First-principles data

formula & symmetry & functional & V/N [A^3/atom] \\
\hline
monoclinic K$_2$CuPd$_2$O$_4$ & Cm & r²SCAN & 13.5 \\